Computed values

When Sr₃Pb₂Nb₄O₁₅ [P3m1, trigonal] is calculated with r2SCAN meta-GGA, the orientationally averaged effective hole mass (harmonic average) is 1.648 m_0. When a sheet of ScPS4 [P-1] (1 layer) is calculated with rVV10, the orientationally averaged effective hole mass (harmonic average) is 1.725 m_0. When K₂PbSnAs₂ [P3m1, trigonal] is calculated with DFT (PBEsol), the orientationally averaged effective hole mass (harmonic average) is 0.335 m_0, the G_H is 15.48 GPa, the E_Hill is 38.72 GPa, the c11 is 52.68 GPa and the c12 is 17.39 GPa. We ran DFT (PBEsol) on Ga₄Ge₂SeS [I-4, tetragonal] and found that its orientationally averaged effective hole mass (harmonic average) is 0.122 m_0, its G_H is 32.48 GPa, its E_Hill is 82.82 GPa, its ω_max(Γ) of the simulation cell is 294.5 1/cm, its energy relative to the composition-weighted average of Ga₂GeS and Ga₂GeSe in their I-42d forms is 2.392 meV/atom and its Poisson's ratio from the Hill-averaged bulk and shear moduli is 0.275. We ran DFT (PBEsol) on Pb₄Cd₂Se₅Te [P-3m1, trigonal] (remark: doubtful: the gap is so narrow that the bands may be inverted) and found that its orientationally averaged effective hole mass (harmonic average) is 0.177 m_0. We ran r2SCAN meta-GGA on V₂Ti₂O₇ [P-1, triclinic] (remark: doubtful) and found that its orientationally averaged effective hole mass (harmonic average) is 2.114 m_0. When HfZr₂S₆ [P-31m, trigonal] is calculated with rev-vdW-DF2, the orientationally averaged effective hole mass (harmonic average) is 0.704 m_0. We ran rVV10 on ThOI2 [R3m] and found that its orientationally averaged effective hole mass (harmonic average) is 0.495 m_0, its G_H is 19.26 GPa, its E_Hill is 50.32 GPa, its c11 is 129.8 GPa and its c12 is 64.09 GPa. When Cs2K2ZnSb2 [R-3m] is calculated with DFT-LDA, the orientationally averaged effective hole mass (harmonic average) is 1.285 m_0, the G_H is 7.27 GPa, the E_Hill is 18.89 GPa, the c11 is 27.28 GPa, the c12 is 11.78 GPa and the c13 is 6.21 GPa. When Cd₄ZnHgS₆ [Cm, monoclinic] is calculated with optB88-vdW, the orientationally averaged effective hole mass (harmonic average) is 0.280 m_0. We ran r2SCAN meta-GGA on ZnCdSi₂As₄ [I-4, tetragonal] and found that its orientationally averaged effective hole mass (harmonic average) is 0.203 m_0 and its energy relative to the composition-weighted average of ZnSiAs₂ and CdSiAs₂ in their I-42d forms is 11.84 meV/atom. We ran mBJ on Li₉Sb₂As [Immm, orthorhombic] and found that its orientationally averaged effective hole mass (harmonic average) is 0.373 m_0. When K5AuCl4 [C2/m] is calculated with r2SCAN+D3(BJ)+SOC, the orientationally averaged effective hole mass (harmonic average) is 2.051 m_0. When a nanosheet of GeGaSbSe [P3m1, trigonal] (1-layer-thick film) is calculated with DFT-LDA, the orientationally averaged effective hole mass (harmonic average) is 0.125 m_0. When NbSeSI₂ [P-1, triclinic] is calculated with optB88-vdW, the orientationally averaged effective hole mass (harmonic average) is 1.452 m_0. We ran r2SCAN+rVV10 on V₂OH₂F₂ [C2/c, monoclinic] (remark: doubtful) and found that its orientationally averaged effective hole mass (harmonic average) is 3.725 m_0.